Simulation summary

compound; case; theory; remark; result
InGaZnO4 in the amorphous state; "O atom (bonded to 1 In, 1 Ga and 1 Zn; 2.74 Å from the defect) at an O vacancy (charge 0; the missing O was bonded to 2 In and 1 Zn; nearest metals In at 1.8 Å, In at 1.8 Å, Zn at 2.9 Å, Zn at 3.4 Å and Ga at 3.6 Å)"; HSE06 on r²SCAN geometries; "such values missed their lab check; a learned potential made the glass"; ¹⁷O NMR quadrupolar coupling parameter C_Q -3.66 MHz
H-transfer step from adsorbed CH3NHCH to the Ru(0001) surface, CH3NHCH* → CH3NHC* + H*; -; r²SCAN+rVV10//rev-vdW-DF2; the same calculation in rev-vdW-DF2 missed its lab check; barrier height from the adsorbed reactant to the transition state 0.02 eV
OH-terminated amorphous SiO2 (4.1 OH nm⁻²); "reaction [C4H10O2Si]H* + MoCl5 → [C4H10O2Si]MoCl4* + HCl at a full inhibitor layer of butyltrihydroxysilane (bound by Si(nBu)(OH)3 + H* → SiC4H11O2* + H2O; 2.8 per nm²), 1.45 nm² cell, gas at 10 Pa"; transition-state theory on rev-vdW-DF2//r²SCAN+rVV10; "not checked against measurements; an unconfirmed saddle; one patch of a glass that a learned potential made; the separated products may be too high; the slab has a lower form; with estimated vibrations"; "log10 of the site-normalised net rate (s⁻¹) at 250 °C, parallel reactions not considered -0.5; log10 of the site-normalised net rate (s⁻¹) at 400 °C, parallel reactions not considered -0.5; log10 of the site-normalised net rate (s⁻¹) at 550 °C, parallel reactions not considered -0.5"
BuSH adsorbed on hydroxylated monoclinic HfO2(-111), with 2.3 terminal OH and 2.3 bridging OH per nm²; coverage 0.76 per nm², intact; rev-vdW-DF2//r²SCAN+rVV10; not checked against measurements; Ead (negative values indicate attraction to the surface) -1.06 eV
clean Mo(110); "reaction Mo(PhEt)2 → C16H19Mo* + H* (by C-H scission; Mo(PhEt)2 = bis(ethylbenzene)molybdenum) at a full inhibitor layer of (dimethylamino)trimethylsilane (bound by SiMe3(NMe2) → SiC5H14N* + ½ H2; 2.0 per nm²), 1.54 nm² cell, gas at 10 Pa"; transition-state theory on rev-vdW-DF2//r²SCAN+rVV10; "not checked against measurements; a structure isn't fully relaxed; an unconfirmed saddle; with estimated vibrations"; log10 of the fraction of impinging molecules that react at 250 °C -10.6